Calculated properties

Q: What does HSE06 hybrid DFT give for NbTi7Pb8O24 (Pm-3m, no. 221)?
A: The magnetization M is 0.01 μ_B/atom.

Q: What does r2SCAN meta-GGA give for tetragonal scheelite BVO?
A: The magnetization M is 0.00 μ_B/atom.

Q: What does r2SCAN meta-GGA give for ordered Ga0.5Al0.5PO4 (P3221, no. 154)?
A: The magnetization M is 0.00 μ_B/atom.

Q: What does r2SCAN meta-GGA give for RhMg3 (P63cm, no. 185)?
A: The magnetization M is 0.00 μ_B/atom.

Task: estimate the r²SCAN+U result for V6Ni5Li7O24 (P-1, no. 2) (remark: the magnetic order is undecided).
Answer: magnetization M 0.21 μ_B/atom

Task: estimate the r2SCAN meta-GGA result for Co9Hf2Th (R-3m, no. 166).
Answer: magnetization M 0.87 μ_B/atom

Task: estimate the r2SCAN meta-GGA result for CaNi3 (P63/mmc) (remark: the magnetic order is undecided).
Answer: magnetization M 0.25 μ_B/atom

Task: estimate the r2SCAN meta-GGA result for Er2ZnGe3 (P6/mmm) (remark: 4f moments left out).
Answer: magnetization M 0.00 μ_B/atom

Q: What does r²SCAN+D4 give for hafnium pentatelluride (Cmcm, no. 63)?
A: The magnetization M is 0.00 μ_B/atom.

Q: What does r²SCAN+rVV10 give for Bi6In2Sr5 (Pbam, no. 55)?
A: The magnetization M is 0.00 μ_B/atom.

Q: What does r²SCANh give for Mg16SeS15 (I-43m)?
A: The magnetization M is 0.00 μ_B/atom.

Task: estimate the r²SCAN+rVV10 result for WAlGe (P3212).
Answer: magnetization M 0.00 μ_B/atom

Task: estimate the r2SCAN meta-GGA result for In7Ag12Ba2 (P-6, no. 174).
Answer: magnetization M 0.00 μ_B/atom

Task: estimate the HSE06 hybrid DFT result for TiGe4O10 (P-1, no. 2).
Answer: magnetization M 0.00 μ_B/atom

Task: estimate the r2SCAN meta-GGA result for Pu2Hg3Bi3 (Pmmm).
Answer: magnetization M 0.00 μ_B/atom

Q: What does r2SCAN meta-GGA give for IrLaGe (I41md, no. 109)?
A: The magnetization M is 0.00 μ_B/atom.